Task: estimate the ωB97X-D3(BJ) result for gaseous CoFCl(tmeda)⁺ (quintet, cation of: chlorofluoro(tetramethylethylenediamine)cobalt).
Answer: largest Cl-Co-N angle 111 degrees, smallest F-Co-N angle 102 degrees, largest F-Co-N angle 104 degrees and N-Co-N angle 88 degrees